{"compound": "RbTlSbF5", "space_group": "Cmcm", "method": "DFT-r2SCAN", "mean Rb Bader volume [Å³]": 24.5, "mean Tl Bader volume [Å³]": 29.2, "mean Sb Bader volume [Å³]": 19.4, "mean F Bader volume [Å³]": 15.3}
{"compound": "KLiCd3O4", "space_group": "Cm", "method": "DFT-r2SCAN", "mean atoms-in-molecules (AIM) charge on K [e]": 0.82, "mean atoms-in-molecules (AIM) charge on Li [e]": 0.89, "mean atoms-in-molecules (AIM) charge on Cd [e]": 1.15, "mean atoms-in-molecules (AIM) charge on O [e]": -1.29}
{"compound": "Rb2NaMnF6", "space_group": "I4/mmm", "method": "r2SCAN+U", "Rb 4p PDOS per atom integrated over occupied states": 6.0, "VBM-referenced center of mass of the occupied Rb 4p partial DOS [eV]": -8.92, "Mn 3d PDOS per atom integrated over occupied states": 4.8, "VBM-referenced center of mass of the occupied Mn 3d partial DOS [eV]": -3.84, "F 2p PDOS per atom integrated over occupied states": 5.7, "VBM-referenced center of mass of the occupied F 2p partial DOS [eV]": -3.51}
{"compound": "CuAl", "space_group": "Pm-3m, no. 221", "method": "DFT-r2SCAN", "real relative permittivity (n² − k²) at 633 nm": -24, "imaginary part of the dielectric constant at a wavelength of 633 nm": 39}
{"compound": "RbKNpBr6", "space_group": "P-31c", "method": "DFT-HSE06", "calculated band gap Eg [eV]": 3.08}
{"compound": "C6H8O4", "space_group": "P-1, no. 2", "method": "r2SCAN+rVV10", "electron effective mass me* (11° off the b-axis) [m_0]": 2.1, "effective electron mass at 19° to the a* axis [m_0]": 5.6}
{"compound": "CaNi2SiP", "space_group": "I4mm, no. 107", "method": "DFT-r2SCAN", "nearest-neighbour Ni–P distance [Å]": 2.27, "nearest-neighbour Ni–Si distance [Å]": 2.29, "nearest-neighbour Ca–P distance [Å]": 3.01}
{"compound": "CoAl2", "space_group": "Fd-3m, no. 227", "method": "DFT-r2SCAN", "3d-projected local density of states at the Fermi level per eV per cobalt atom": 0.93, "3p-projected local density of states at the Fermi level per eV per aluminum atom": 0.23}
{"compound": "BaCeAlS4", "space_group": "P21/m, no. 11", "method": "r2SCAN+rVV10", "formation energy per atom [eV per atom]": -2.08}
{"compound": "TlBCl4", "space_group": "P-421c, no. 114", "method": "r2SCAN+rVV10", "E_above_hull [meV/atom]": 11, "E_coh [eV per atom]": 3.53, "ρ_calc [g/cc]": 3.78, "formation enthalpy with spin-orbit coupling [eV per atom]": -1.177}
{"compound": "Sc2WRu3", "space_group": "P-3m1", "method": "DFT-r2SCAN", "absorptive part of the interband relative permittivity at 3 eV": 24, "absorptive part of the interband relative permittivity at 5 eV": 16}
{"compound": "HgCd7Te8", "space_group": "F-43m, no. 216", "method": "r2SCAN+rVV10", "C11 [GPa]": 53.2, "C12 [GPa]": 37.5, "C44 [GPa]": 19.4}
{"compound": "Rb5IBr4", "space_group": "Immm", "method": "r2SCAN+rVV10", "E_above_hull [meV/atom]": 9, "E_coh [eV per atom]": 3.07, "ρ_calc [g/cc]": 3.47, "formation enthalpy with spin-orbit coupling [eV per atom]": -1.916}
{"compound": "Ca4PdPt2Ag", "space_group": "R-3m, no. 166", "method": "DFT-r2SCAN", "reflectance at 450 nm [%]": 55, "reflectance at 550 nm [%]": 65, "reflectance at 633 nm [%]": 71, "reflectance at 650 nm [%]": 72}
{"compound": "LaPt3In3", "space_group": "P63/m, no. 176", "method": "DFT-r2SCAN", "volume [Å3/atom]": 23.1}
{"compound": "MnNbOF5·4H2O", "space_group": "P21, no. 4", "method": "r2SCAN+U+rVV10", "volume [Å3/atom]": 9.9}
{"compound": "NpB2O6", "space_group": "C2, no. 5", "method": "r2SCAN+rVV10", "mean atoms-in-molecules (AIM) charge on Np [e]": 2.95, "mean atoms-in-molecules (AIM) charge on B [e]": 2.43, "mean atoms-in-molecules (AIM) charge on O [e]": -1.30}
{"compound": "Ca2Ir2In3Ga", "space_group": "Cm, no. 8", "method": "DFT-r2SCAN", "σ_abs/V for a small spherical nanoparticle in water at λ = 400–700 nm [μm²/μm³]": 19, "σ_abs/V for a small spherical nanoparticle in water at λ = 700–1350 nm [μm²/μm³]": 6.3}
{"compound": "Sc2V4Al3C3 i-MAX phase", "method": "DFT-r2SCAN", "electric field gradient (EFG) Vzz at scandium nuclei [×10²¹ V/m²]": 1.66, "EFG asymmetry parameter η at the Sc site": 0.63, "magnitude of CQ(Sc) [MHz]": 8.81, "highest zero-field quadrupole resonance frequency of the Sc nuclei [MHz]": 1.81}
{"compound": "Ba2RhAu", "space_group": "P21/m", "method": "DFT-r2SCAN", "CIE L*": 76, "a* (CIELAB colour)": 0.00, "CIELAB b*": -1, "CIELAB chroma": 1}
{"compound": "PtCu2AuZn4", "space_group": "Pmm2, no. 25", "method": "DFT-r2SCAN", "calculated band-gap energy (incl. SOC) [eV]": 0.00}
{"compound": "Cs2AgSrF6", "space_group": "I4/mmm, no. 139", "method": "r2SCAN shifted to the HSE06 gap", "calculated absorption onset relative to the band gap [eV]": 0.03, "photon energy at which the direct absorption coefficient reaches 10 μm⁻¹ [eV]": 3.05, "α_dir(589 nm) [per μm]": 0.00, "η_max of an ideal 0.5 μm thick solar cell (direct transitions only) [%]": 3.1}
{"compound": "orthorhombic BiMnO3", "method": "r2SCAN+U", "mean atoms-in-molecules (AIM) charge on Bi [e]": 1.96, "mean atoms-in-molecules (AIM) charge on Mn [e]": 1.81, "mean atoms-in-molecules (AIM) charge on O [e]": -1.26}
{"compound": "SrAu6Si2", "space_group": "P4/mmm", "method": "DFT-r2SCAN", "absorptive part of the interband relative permittivity at 0.5 eV": 36, "absorptive part of the interband relative permittivity at 0.75 eV": 40, "absorptive part of the interband relative permittivity at 1 eV": 29, "absorptive part of the interband relative permittivity at 1.25 eV": 32, "absorptive part of the interband relative permittivity at 1.5 eV": 27, "absorptive part of the interband relative permittivity at 2 eV": 17}
{"compound": "2H-NbTe2", "space_group": "P63/mmc", "method": "DFT-HSE06", "largest unsigned sphere-projected magnetic moment among niobium sites [μ_B]": 0.69}
{"compound": "FeHCl4", "space_group": "P21/m, no. 11", "method": "r2SCAN+U+rVV10", "valence-band separation Ev1 − Ev2 within the VBM spin channel [eV]": 0.00}
{"compound": "Sc5Zr4", "space_group": "I4/mmm, no. 139", "method": "DFT-r2SCAN", "mean atoms-in-molecules (AIM) charge on Sc [e]": 0.94, "mean atoms-in-molecules (AIM) charge on Zr [e]": -1.18}
{"compound": "Y2CuAu", "space_group": "Amm2, no. 38", "method": "DFT-r2SCAN", "mean atoms-in-molecules (AIM) charge on Y [e]": 1.63, "mean atoms-in-molecules (AIM) charge on Cu [e]": -1.31, "mean atoms-in-molecules (AIM) charge on Au [e]": -1.94}
{"compound": "PdPt2Te4", "space_group": "C2/m", "method": "DFT-r2SCAN", "absorptive part of the interband relative permittivity at 0.5 eV": 63, "absorptive part of the interband relative permittivity at 0.75 eV": 49, "absorptive part of the interband relative permittivity at 1 eV": 42, "absorptive part of the interband relative permittivity at 1.25 eV": 41, "absorptive part of the interband relative permittivity at 1.5 eV": 31, "absorptive part of the interband relative permittivity at 2 eV": 18}
{"compound": "BaPtAuBiSb", "space_group": "P21/m, no. 11", "method": "r2SCAN+rVV10", "ρλ along the worst axis [×10⁻¹⁶ Ω m²]": 36.2}
{"compound": "YRh2Ge2", "space_group": "I4/mmm", "method": "DFT-r2SCAN", "G [GPa]": 71.6, "Young's modulus E [GPa]": 184, "Poisson's ratio σ": 0.29, "ρ_calc [g/cc]": 8.40, "bulk modulus under hydrostatic loading [GPa]": 145, "universal elastic anisotropy index": 0.17}
{"compound": "Au(O2)F", "space_group": "C2221, no. 20", "method": "r2SCAN+rVV10 shifted to the HSE06 gap", "static refractive index n(0)": 2.62, "electronic dielectric constant": 6.88, "index of refraction at 589 nm": 3.36, "long-wavelength birefringence": 0.749, "birefringence value (Δn) at λ = 589 nm": 0.895, "photon energy at which the direct absorption coefficient reaches 1 μm⁻¹ [eV]": 2.26}